Simulation summary

Si(100)-(2×1):Cl with one Cl on each dimer atom, etch step (*Si)2(*SiCl)SnCl + Cl(g) → Sn-Cl-Si, with the radical bridging the two atoms whose bond has parted (Cl• breaking the Sn-Si back bond, from the Sn side; Sn in place of the reacting Si atom), 1.18 nm² slab cell by rev-vdW-DF2//r2SCAN+rVV10 (remark: r2SCAN+rVV10 missed its lab check on barriers; a barrierless path may exist; its electronic state is in doubt; other bonds change too; semilocal DFT tends to lower or remove radicals' barriers; the saddle may be that of another motion) => activation barrier from an intermediate 0.31 eV, E_a,rev (from an intermediate) 1.25 eV, overall activation barrier (maximum energy increase from any state to a subsequent one) 0.31 eV
non-crystalline HfSiO₄, reaction Hf-O + CH3OH → Hf-OCH3 + H-O of one molecule with one Hf-O bond, one representative bond, d(Hf–O) = 2.02 Å, forming ∠Hf–O–Hf = 113° and 147°, attacked Hf bound to 6 O, leaving O to 3 Hf by r2SCAN+rVV10 (remark: a learned potential made the glass) => computed Γ-point band gap of the cell before the molecule is introduced 4.76 eV, computed E_g (supercell, Γ, pre-reaction complex) 4.74 eV
surface-hydroxylated (0001) α-Al₂O₃ (areal density of bridging OH = 15.3 nm⁻²), N atom (in a molecule with no bond to the surface; bonded to 2 H and C; accepting an H bond from O, donating an H bond to O) of intact adsorbed BuNH2, adsorption density 0.73 nm⁻² by HSE06 ΔSCF on r2SCAN+rVV10 geometries => E_B(N 1s) (adsorbate-free surface E_vac = 0, calibrated to one experimental line) 403.89 eV
H₂O(ads) on CH₂CHCHCH₂-precovered Ru(0001) with a CH₂CHCHCH₂ areal density of 2.0 × 10^14 cm⁻², slab cell with a surface area of 1.02 nm² by rev-vdW-DF2 (remark: this method missed its lab check on clean surfaces) => chemisorption or physisorption energy (negative if bound) -0.46 eV, E_ads − E_ads(clean surface), positive if weaker 0.15 eV
amorphous ternary oxide containing indium and zinc in a mole ratio of 1 to 5, 17 O atoms (those within 4 Å of the defect) at an O vacancy holding two H (charge 0; as two H on metals; the missing O was bonded to 2 In and 2 Zn; nearest metals Zn at 2.1 Å, Zn at 2.1 Å, In at 2.2 Å, In at 2.8 Å and Zn at 3.2 Å) by r²SCAN (remark: not checked against measurements; a learned potential made the glass) => average O 1s XPS binding-energy shift (initial-state approximation, referenced to the same atoms without the defect) -0.05 eV
interstitial C near the SiO₂/4H-SiC interfaces on both polar faces (model 3), SiO₂/4H-SiC(0001) Si-face interface 1, 1.3 Å into the amorphous SiO₂, neighbours 1 O, 1 Si at q = +2 and 1 O, 2 Si at q = -2 by r²SCAN (remark: one site in one model; one charge is only metastable; includes a wider rearrangement of the stack; the same calculation in HSE06 missed its lab check) => Fermi level above the 4H-SiC VBM at which charge states +2 and +1 have equal formation energy -0.63 eV, Fermi level above the 4H-SiC VBM at which charge states -1 and -2 have equal formation energy 2.94 eV
HfZrO₄ (space group Pc), La_Hf-Ti_Hf complex, ordered phase of the alloy, minimum-energy defect configuration at each q by r²SCAN (remark: the pair may not be bound; not checked against measurements) => (-/2-) CTL above the VBM 3.56 eV, pressure coefficient of ε(-1/-2) − E_V 19 meV/GPa, pressure coefficient of the depth of the (-1/-2) charge transition level below the conduction band edge -6 meV/GPa
reaction Ir(cod)(Cp)* + O* → Ir(cod)* + cyclo[CH(O)CHCHCHCH]* on Ir(211), cod: 1,5-cyclooctadiene by harmonic transition-state theory on r2SCAN+rVV10//rev-vdW-DF2 (remark: the same calculation in rev-vdW-DF2 missed its lab check on barriers; the saddle is only one stage's, and another may be higher; the barrier may be far too high, as the path may not begin at the reactant's lowest pose; DFT didn't follow the whole path) => log10 k_b (s⁻¹ per site, unit coverages) at 300 °C -22.4
F-decorated O vacancy near the Al₂O₃ interface on the In-terminated InP(001) surface, 0.1 Å into the amorphous Al2O3 from interface 1, the upper cation-terminated (001) face of InP against Al2O3 by HISS (remark: one site in one model; includes a wider rearrangement of the stack; a lower structure may be missing; not checked against measurements) => energy gain upon attaching an isolated fluorine atom with the electron chemical potential at the VBM of InP 6.38 eV
formation of Al(CH₃)₂* and H* from AlH(CH₃)₂* on the Al/Co-terminated CoAl(110) slab at an initial coverage of 17.6 Co* per nm², slab cell with a surface area of 0.91 nm² by optB88-vdW//rev-vdW-DF2 (remark: the same calculation in rev-vdW-DF2 missed its lab check on clean surfaces' barriers; no saddle, as the path falls straight to the products; a reactant or product has no intact minimum; further bonds break past the saddle) => highest energy on the proposed pathway, relative to the vapour-phase reactant -1.49 eV
amorphous ternary oxide containing indium and zinc in a mole ratio of 1 to 1, In atom (with a share of the trapped electrons; neighbours O at 2.13, 2.18, 2.18 and 2.31 Å; nearest metal In at 2.78 Å; 2.52 Å from the defect) at interstitial H (charge -1; as a hydroxyl; nearest metals In at 2.5 Å, In at 2.5 Å, In at 2.7 Å, Zn at 2.8 Å and In at 2.9 Å) by r²SCAN (remark: such values missed their lab check, which had only other elements; a learned potential made the glass; it may ionize in a larger cell; metals trap two of the electrons, and in HSE06 such forms are almost never as stable as charge +1) => ¹¹⁵In quadrupolar coupling constant C_Q -233 MHz, η (EFG) 0.79
diffusion of the O vacancy in bulk monoclinic ZrO2, q = 0 by DD-PBE0 (remark: the same calculation in r2SCAN missed its lab check; not relaxed in its magnetic state) => E_mig 1.71 eV
the gas-phase oxidative addition Ir(hfac)(CO) + HI → IrH(hfac)I(CO), hfac: hexafluoroacetylacetonate by ωB97X-D3(BJ) => I···H distance for the cleaved bond in the product 3.02 Å, residual I···H Mayer bond order in the product after cleavage of that bond 0.05, r(Ir–I) for the bond formed in the product 2.57 Å, Mayer bond order between the newly bonded Ir and I atoms in the product 0.94, r(Ir–H) for the bond formed in the product 1.53 Å, Mayer bond order between the newly bonded Ir and H atoms in the product 0.95
Ti(OiPr)4 adsorbed on hydroxylated wurtzite ZnO(0001), with 5.6 bridging OH per nm², coverage 0.69 per nm², intact by r2SCAN+rVV10 (remark: not checked against measurements; partly dissociated, with a bond stretched by over 18%; the slab has an unscreened polarization field; a bond of the surface opens) => E_slab+ads − E_slab − E_ads,free -2.75 eV
Si₃₂C₁₆O₄₈H₃₂ supercell representing OSG (SiCOH) with one CH₂ bridge per three oxygen bridges, reaction Si-C + HBr → Si-Br + H-C of one molecule with one Si-C bond, at the bond with the lowest TS energy found by PBE0-D3(BJ) on r2SCAN+rVV10 geometries (remark: barely checked against measurements; the glass is a bond-switching model; probably about 0.2 eV too low, to judge by coupled cluster on molecules) => activation barrier ΔE‡ referenced to the molecule's most stable precursor state at the bond 1.48 eV
gas-phase reaction CrO₂Cl₂ + SiH₃N(CH₃)₂ → CrO₂(N(CH₃)₂)Cl + SiH₃Cl by ωB97M-V//ωB97X-D3(BJ) (remark: not checked against measurements) => enthalpy of the singlet transition state relative to the separated reactants at 298 K 24.8 kJ mol⁻¹
Ge, Sn_Ge-Hᵢ complex, approximately trigonal (C_3v) centre, charge q = 0, spin state S = 1/2, lattice constants from experiment by HSE06 (remark: this charge is never the stable one; sensitive to the k-mesh) => combined contribution of all germanium atoms to the net spin magnetisation 0.58 electrons, combined contribution of all hydrogen atoms to the net spin magnetisation 0.15 electrons, combined contribution of all tin atoms to the net spin magnetisation 0.27 electrons
CoCp(CO)2 adsorbed on W(110), with half a layer of O in threefold hollows (2×1), coverage 0.88 per nm², reacted: split into CoC6H5O (on W) and CO (on W), 1 Co-C bond opened by rev-vdW-DF2 (remark: not checked against measurements; other products may be lower) => reactive adsorption energy from the gas (negative if exothermic) -1.81 eV
Os (space group P6₃/mmc), Mg diffusing by the vacancy mechanism, Os-site substitutional–vacancy pair, vacancy also on the Os site by optB86b-vdW on r2SCAN geometries (remark: not checked against measurements) => barrier to migration parallel to the (001) plane 3.09 eV, upper-bound activation energy for migration in three dimensions 3.18 eV, energy of the highest solute–vacancy exchange transition state above the lowest-energy solute–vacancy pair 1.02 eV, E_b(solute–vacancy), with E_b > 0 for attraction 0.37 eV
cubic Y2O3 (space group Ia-3), vanadium (V, which isn't a vacancy) on Y's site, in its lowest form at each charge by DD-r2SCAN (remark: not checked against measurements) => defect relaxation volume in charge state -1 at E_F = E_VBM -4.7 Å^3, relaxation volume ΔV_rel of the -1 charge state, Fermi energy at the conduction band edge -9.4 Å^3
a free-standing (101) film of 8 cation layers cut from polar orthorhombic (Pca21) HfO2, polar axis c, with 4 H2O taken up on each face per 36 Å² cell by r2SCAN+rVV10 (remark: not checked against measurements; it may have no barrier to the lower form; some molecules are loosely bound and turn easily; sensitive to the arrangement of H; only metastable) => vacuum level offset ΔE_vac (positive polar face minus negative polar face) -1.37 eV
hydroxylated anatase-phase TiO₂ (001), terminal OH site density 4.7 per nm², reaction O-H* + GaMe3 → O-GaMe2* + CH4 (first ligand exchange), in-plane supercell area 1.28 nm² by ωB97M-V//r2SCAN+rVV10 (remark: not checked against measurements) => energy of adsorption before reaction, with negative values for bound states -0.91 eV, reaction energy ΔE, separated reactants → separated products -1.50 eV, reaction energy at the most stable site found, from separated reactants to separated products -2.08 eV, reaction energy ΔE, separated reactants → adsorbed products (before desorption) -1.72 eV, energy needed to release the adsorbed product into the gas phase 0.22 eV
tetragonal rutile SnO₂, Pt_Sn, charge +1, spin 1/2, about D2h symmetry, nucleus: Sn with 6 O at 2.06 to 2.07 Å, 5.87 Å from the atom with the most spin, mean of 4 alike by HSE06 => local spin population from Voronoi analysis 0.000 electrons
P42/nmc tetragonal ZrO₂ containing 3.12% scandium and 3.12% vanadium on the metal sites, relaxed lattice parameters and positions (zero stress), one Zr₃₀ScVO₆₄ SQS, no configurational averaging by r2SCAN+rVV10 (remark: this method missed its lab check) => relative energy with respect to the ferroelectric Pca2_1 phase 1.5 meV per formula unit
MgZn₃Se₄ (space group P-43m), Mo_Mg, alloy with ordered site occupancies by DD-RSH-CAM => upper limit of the stable charge-state range 2 e, lowest stable charge state -1 e
Ti-substituted Pca2₁ Hf₀.₇₅Zr₀.₂₅O₂, 6.25% of cation sites, relaxed lattice parameters and positions (zero stress), one Hf₂₃Zr₇Ti₂O₆₄ SQS, no configurational averaging by PBEsol (remark: not checked against measurements) => direction-averaged optical permittivity 5.38
wurtzite GaN (space group P63mc), Ge on Ga's site next to interstitial N, in its lowest form at each charge by HSE06 (remark: the pair may not be bound; not checked against measurements) => defect relaxation volume in charge state +2 at E_F = E_VBM 13.1 Å^3, relaxation volume ΔV_rel of the +2 charge state, Fermi energy at the conduction band edge 25.3 Å^3, slope of defect formation energy vs. (001) biaxial tensile strain, charge state +2, Fermi level at VBM -281 meV/%, lowest slope of formation energy vs. tensile strain among defect orientations, uniaxial stress along [100], charge +2, Fermi level at the valence band maximum -114 meV/%, maximum strain derivative of the defect formation energy over orientations, uniaxial tension along [100], charge state +2, Fermi level at the VBM -58 meV/%
AlN, Tc_Al, charge +1, spin 1/2, about Cs symmetry, nucleus: Tc with 4 N at 1.90 to 2.07 Å, part of the defect and with the most spin by HSE06 (remark: not checked against measurements) => e²qQ/h of ⁹⁹Tc -45.1 MHz, quadrupole asymmetry parameter 0.11
amorphous HfO2 on amorphous Al2O3, O atom (bonded to 3 Al at 1.76 to 1.95 Å; 3.8 Å from the defect's centre; 5.6 Å into the amorphous Al2O3 from the interface) at interstitial H (charge +1; 4.9 Å into the amorphous Al2O3 from the interface) in a stack by r2SCAN ΔSCF on HSE06 geometries (remark: atoms' shifts narrowly missed their lab check; one small model of the interface) => O 1s chemical shift from the average binding energy in the bulk-like region of the amorphous Al₂O₃ in the absence of the defect 0.60 eV
amorphous indium gallium zinc oxide with an atomic ratio of In:Ga:Zn = 2:1:3, In atom (bonded to 5 O; 3.57 Å from the defect) at an O vacancy with one H 2.2 Å away (charge -1; as H on metal; the missing O was bonded to 1 Ga and 2 Zn; the metals nearest to the vacant site are In at 1.6 Å, In at 1.8 Å, Ga at 2.5 Å, Zn at 2.6 Å and Zn at 3.2 Å) by HSE06 on r2SCAN geometries (remark: such values missed their lab check, which had only other elements; a learned potential made the glass; the structure isn't a minimum in HSE06; metals trap two of the electrons, and in HSE06 such forms are almost never as stable as charge +1; includes a lasting rearrangement of the glass) => ¹¹⁵In quadrupolar coupling constant C_Q -277 MHz
amorphous GaF3, ligand transfer F* + TiCl4 → Cl* + TiFCl3, which hands Cl to a top Ga atom (originally bonded to 5 F), 1.39 nm² cell by r2SCAN+rVV10 (remark: one site of one small amorphous model; the saddle may be that of another motion) => Cl-Ga separation at the saddle point (bond formed in the reaction) 2.14 Å, Ti-F separation at the saddle point (bond formed in the reaction) 1.93 Å, Ti-Cl separation at the saddle point (bond broken in the reaction) 3.27 Å, F-Ga separation at the saddle point (bond broken in the reaction) 1.96 Å, lower bound on the magnitude of the transition-state imaginary frequency 38 cm-1
surface step Al(C₂H₅)Br₂* → AlBr₂* + C₂H₅* on Al-terminated ZrAl₃(110) with the D0₂₃ structure by optB88-vdW//rev-vdW-DF2 (remark: this method puts whole depositions too far uphill) => reaction energy with each species adsorbed separately 0.25 eV